| Crystal | Symmetry | System | Theory | Mean density of states in a window of roughly ±0.4 eV centred on EF [states/eV per atom] |
|---|---|---|---|---|
| Zr3PdNiCuAl3 | No. 174 | neutral Ni-on-Zr antisite, 27-atom cell | HSE06 | 0.474 |
| MgHfAl2 | No. 123 | - | r²SCAN+rVV10+SOC | 0.307 |